Calculated properties

- Ag2ScInS4 in No. 74: HSE06 formation energy per atom -0.90 eV atom⁻¹
- SrSb2Te4 in No. 166, (0001) face: r²SCAN+rVV10 surface energy γ 0.15 J m⁻²
- CdZnO2 in No. 33: r2SCAN calculated VBM–CBM gap 0.48 eV
- SrHg3Ti4O12 in R-3: r²SCAN with the gap of HSE06, with independent particles k (film, λ = 633 nm) 0.00, film RI at 633 nm 2.52